{"formula": "C₁₈H₁₂N₄", "sg": "P-1", "case": "at a pressure of 1 GPa", "xc": "r2SCAN+D3(BJ)", "electron band mass [m_0]": 0.99}
{"formula": "hcp palladium", "sg": "P6₃/mmc", "xc": "MGGAC", "N(E) within ~0.2 eV of EF [states/eV per atom]": 2.162, "average Fermi velocity [10⁵ m/s]": 2.616}